Computed values

Mg3P2 (P-3m1), (11-20) surface, 12.4 Å film by PBE -> theoretical lowest direct bandgap 0.975 eV; vs experiment: bulk Mg3P2 (Ia-3): band gap 1.6 eV (approximate value)
2H-SiC, neutral C antisite on the Si site, 36-atom cell, Si-rich by SCAN (remark: doubtful: it includes the strain energy of another functional's geometry) -> E_f 4.81 eV
(001) Cu surface (Fm3̄m, #225), 10.7 Å film by PBE -> WF 4.66 eV; vs experiment: work function 4.59 eV (fcc, single crystal, (001) face)
ordered W₀.₇₅Mo₀.₂₅S₁.₅Se₀.₅ (Cm, #8), nanosheet, 2 layers by PBE+D3(BJ) (remark: doubtful) -> electron affinity 4.48 eV
(010) ordered Cd₀.₇₅Hg₀.₂₅Te surface (Cm, #8), 6.9 Å film by LDA -> electron affinity 3.85 eV
AlBP₂ (Imm2, #44) by PBE+D3(BJ) -> formation energy per atom -0.05 eV/atom
Mo₃Se₅S, nanosheet by GFN1-xTB (tight binding) -> theoretical bandgap 1.30 eV
Hf3Si3P8 (C2), neutral P vacancy (site 4 of 4), 28-atom cell, from the pure elements by PBEsol -> E_f 1.28 eV
In₅N₂P₃ (Cm, #8), Pb-on-In substitution (site 4 of 5), 1 in 15 by PET-OMat-S (machine-learned potential) -> substitution energy 1.06 eV
(112̄0) WC-type MoN surface, 10.0 Å film by LDA -> WF 4.60 eV; vs experiment: MoN (phase not stated): work function 5.33 eV (capacitor top electrode material)
VSn2S6 (C2/m), sheet, 1 layer by LDA -> N(E) within ~0.2 eV of EF 0.435 states/eV per atom, DOS spin polarization near EF 85.48 %, max. atomic spin moment ms 1.133 Bohr magnetons
tetragonal WSi2 (I4/mmm) by PBEsol -> N(E) within ~0.4 eV of EF 0.127 states/eV per atom
(001) fcc Au surface, 6.2 Å film by PBE -> theoretical bandgap 0.00 eV; vs experiment: bulk Au (Fm-3m): band gap 0 eV (a metal, no gap)
AlBNP (R3m, #160), neutral P self-interstitial, 28-atom cell by LDA (remark: doubtful) -> total spin magnetic moment of the cell 0.000 Bohr magnetons, max. atomic spin moment ms 0.000 Bohr magnetons
CoNiSi₂ (Pmc2₁, #26) by SevenNet-0 (machine-learned potential) -> cell volume per atom 12.0 Å^3/atom
Bi2O2Se (I4/mmm), (100) surface, 7.7 Å film by SevenNet-l3i5+D3(BJ) (machine-learned potential) -> surface formation energy 0.80 J/m2